r2SCAN gives AgGaSeSO8 (#12) (ordered C2/m structure with 100% unlike-atom pairs) (remark: doubtful) a hole effective mass mh* harmonically averaged over directions of 5.326 m_e. PBEsol predicts that α-silver aluminate (remark: doubtful) has a hole effective mass mh* harmonically averaged over directions of 1.125 m_e. r2SCAN gives Rb2NaNF6 (#225) (same cell size and shape as Cs2NaNF6) (remark: doubtful) a hole effective mass mh* harmonically averaged over directions of 7.231 m_e. r2SCAN predicts that Al5GaN5As (P1) has a hole effective mass mh* harmonically averaged over directions of 0.759 m_e. PBEsol predicts that Li2RaSiSe4 (#121) has a hole effective mass mh* harmonically averaged over directions of 0.737 m_e, an arithmetic mean of the Voigt and Reuss shear moduli of 17.64 GPa, a VRH-averaged elastic modulus E of 45.67 GPa, a C11 of 63.44 GPa and a C12 of 31.74 GPa. TASK predicts that AlB4N5 (#82) (-1.5% [001] uniaxial strain) has a hole effective mass mh* harmonically averaged over directions of 0.597 m_e. r2SCAN predicts that the lead tin mercury sulfide Pb2Sn2HgS5 (#8) (+1.5% equibiaxial strain in (001)) (remark: doubtful) has a hole effective mass mh* harmonically averaged over directions of 0.365 m_e. PBEsol predicts that zinc bromide (#122) has a hole effective mass mh* harmonically averaged over directions of 0.855 m_e. PBEsol gives Zn4S2SeTe (Pm) (-2.4% biaxial strain in the (001) plane, other dimensions held) a hole effective mass mh* harmonically averaged over directions of 0.289 m_e, an elastic strain energy of 12.94 meV/atom and an average in-plane normal stress (+ tensile, − compressive) of -4.116 GPa. HSE06 gives Cs2CdClI3 (#71) (remark: doubtful) a hole effective mass mh* harmonically averaged over directions of 1.438 m_e. LDA gives Sr2ZrO2Se2 (#139) a hole effective mass mh* harmonically averaged over directions of 0.356 m_e, an arithmetic mean of the Voigt and Reuss shear moduli of 54.65 GPa, a VRH-averaged elastic modulus E of 135.7 GPa, a C11 of 217.5 GPa and a C12 of 84.54 GPa. HSE06 gives C3H12AlN (R3m) (remark: doubtful) a hole effective mass mh* harmonically averaged over directions of 3.431 m_e.